{"formula": "gaseous HfF4(NHMe2)", "case": "name: (dimethylamine)tetrafluorohafnium", "xc": "ωB97M-V//ωB97X-D3(BJ)", "remark": "not checked against measurements", "vertical IP [eV]": 11.35, "IP_ad (cation is a complex of weakly interacting fragments) [eV]": 9.02}
{"formula": "additional beryllium atom in the amorphous Si3N4 matrix", "case": "charge: 0, configurational average over supercells", "xc": "PBEsol on r2SCAN geometries", "remark": "not checked against measurements; a learned potential made the glass; the guest binds to a flaw of the glass in some cells; a lower path may be missing", "overall barrier to travel 10 Å from the most stable position [eV]": 3.00}
{"formula": "HfZrO4", "sg": "Pc", "case": "La on Hf's site, polar orthorhombic phase, Hf and Zr in alternate (001) planes, charge +1, spin 1, about C1 symmetry, nucleus: Hf with 7 O at 2.01 to 2.24 Å, 2.2 Å from the atom with the most spin", "xc": "r2SCAN on HSE06 geometries", "remark": "a lower, rearranged state exists; the defect's images may have set the spin's place", "Voronoi atomic spin population ρ [electrons]": -0.015}
{"formula": "the gas-phase abstraction Pt(acac)2 + OH → Pt(CH3C(O)CHC(CH2)O)(acac) + H2O", "case": "acac: acetylacetonate", "xc": "ωB97X-D3(BJ)", "entropy of reaction at 298 K and 1 bar [J/(mol K)]": 13.5, "zero-point energy correction to the reaction enthalpy [kJ mol⁻¹]": -1.5}
{"formula": "O-site F dopant in amorphous InGaZnO (In/Ga/Zn = 5/1/3)", "case": "nearest neighbors of the original O atom: Ga (1.92 Å), Zn (2.14 Å), In (2.26 Å), In (2.28 Å), EF = EC, vs. ½F2 and ½O2", "xc": "r²SCAN", "remark": "a learned potential made the glass; not checked against measurements; one site in one model; in a larger cell the conduction band may take its electrons", "formation energy in charge state -1 [eV]": 1.01}
{"formula": "CH3NH* dissociation to CH2NH* + H* at the (0001) surface of cobalt", "xc": "RPBE//rev-vdW-DF2", "remark": "not checked against measurements", "reaction energy at infinite separation of the adsorbed species [eV]": 0.14}
{"formula": "Σ9 (111)/(-1-15)[1-10] asymmetric tilt grain boundary in fluorite CoSi2", "xc": "GGA-PBEsol", "remark": "not checked against measurements; may include another fault beside the boundary; a lower structure may exist", "interfacial work of separation [J/m^2]": 3.25}
{"formula": "amorphous indium gallium zinc oxide with an atomic ratio of In:Ga:Zn = 1:1:2", "case": "Zn atom (bonded to 6 O; 3.91 Å from the defect) at an O vacancy holding one H (charge -1; as H on metal; the missing O was bonded to 1 In and 2 Zn; nearest metals Zn at 1.6 Å, Zn at 1.9 Å, In at 2.0 Å, Zn at 3.0 Å and Zn at 3.1 Å)", "xc": "r²SCAN", "remark": "not checked against measurements; a learned potential made the glass; it may ionize in a larger cell; metals trap two of the electrons, and in HSE06 such forms are almost never as stable as charge +1; without the cell's charged background, about 0.2 eV higher per unit of positive charge; with the core hole its sign may differ", "initial-state Zn 1s core-level binding energy shift relative to the Zn average in the defect-free film [eV]": -0.49, "initial-state ΔBE(Zn 1s) vs. the same atom without the defect [eV]": 0.02}